Computed values

| Compound | Symmetry | Functional | Mixing energy relative to InAs and InSb in the F-43m structure [meV atom⁻¹] |
|---|---|---|---|
| ordered InSb0.25As0.75 | P-43m, No. 215 | DFT-PBE | 16.75 |